Computed values

We ran r2SCAN on cubic Pb2HfTiO6 in Fm-3m ((001) biaxial strain, ε = +2%) and found that its directionally averaged hole effective mass (harmonic mean) is 0.456 m0, its strain energy is 10.80 meV per atom and its avg. in-plane stress (+ = tension) is 6.658 GPa.
When trigonal lanthanum lutetium oxide in P3m1 (lattice fixed to that of LaScO3) is calculated with PW91 (remark: doubtful), the directionally averaged hole effective mass (harmonic mean) is 1.208 m0.
When cubic cesium lead triiodide in Pm-3m (lattice fixed to that of CsPbBr3) is calculated with LDA (VWN), the directionally averaged hole effective mass (harmonic mean) is 0.035 m0.
When monoclinic CdMnTe2 in Cm (-1.5% [100] uniaxial strain) is calculated with PBE (remark: doubtful), the directionally averaged hole effective mass (harmonic mean) is 0.342 m0.
When GeSb2S4 in R3m (+0.5% uniaxial strain along [0001]) is calculated with LAK, the directionally averaged hole effective mass (harmonic mean) is 0.641 m0.
We ran r2SCAN on orthorhombic scandium tantalate in Cmc2_1 (remark: doubtful) and found that its directionally averaged hole effective mass (harmonic mean) is 1.473 m0.
When B3 beryllium sulphide (-1% [001] uniaxial strain) is calculated with r2SCAN, the directionally averaged hole effective mass (harmonic mean) is 0.462 m0, the strain energy is 0.578 meV per atom and the uniaxial stress (tension positive) is -1.276 GPa.
We ran MS2 on InGaAl2O6 in Cm (remark: doubtful) and found that its directionally averaged hole effective mass (harmonic mean) is 1.282 m0.
We ran PBE on pyrochlore lanthanum hafnium oxide in Fd-3m (remark: doubtful) and found that its directionally averaged hole effective mass (harmonic mean) is 1.347 m0.
We ran TPSS on monoclinic InGaAl4N6 in Cm (remark: doubtful) and found that its directionally averaged hole effective mass (harmonic mean) is 1.272 m0.
We ran mBJ on tetragonal magnesium metastannate in P4mm (remark: doubtful) and found that its directionally averaged hole effective mass (harmonic mean) is 3.247 m0.
When tetragonal Rb3ZnCl5 in I4/mcm is calculated with PBEsol (remark: doubtful), the directionally averaged hole effective mass (harmonic mean) is 2.622 m0.